Simulation summary

Task: estimate the HISS result for a vacant O site with NH introduced, near the interface of amorphous SiO2 on amorphous InGaZnO4 (1.3 Å into the a-InGaZnO4 from interface 1) (remark: one site in one model; shallow levels aren't counted; the passivant doesn't stay bonded at the defect; the defect moves or rebonds away from this site; a more oxidized form may be more stable).
Answer: lowest-formation-energy charge state with the Fermi level at the valence band edge of amorphous InGaZnO4 6 e

Task: estimate the TASK result for substitutional zinc (Zn_Al) near the interface in an amorphous Al2O3-on-InGaZnO4 stack, both layers amorphous (within a-Al2O3, 2.0 Å beyond interface 2, first shell of 4 O) (remark: one site in one model; shallow levels aren't counted).
Answer: lowest-formation-energy charge state with the Fermi level at the valence band edge of amorphous InGaZnO4 0.00 e and equilibrium defect charge in the n-type limit, E_F = E_C of amorphous InGaZnO4 -1 e